First-principles data

AuSbP2F12 (P2_1/c) was studied in r²SCAN+rVV10, where its number of 3p electrons per phosphorus atom in filled states equals 1.4, its centre of gravity of the occupied P 3p states with respect to the top of the valence band equals -6.33 eV, its number of 2p electrons per fluorine atom in filled states equals 5.5 and its centre of gravity of the occupied F 2p states with respect to the top of the valence band equals -4.61 eV.
Pd2AlBi (P4/mmm) was studied in r2SCAN, where its optical dielectric constant (real part, 633 nm) equals -4.4 and its imaginary permittivity ε″ at 633 nm equals 25.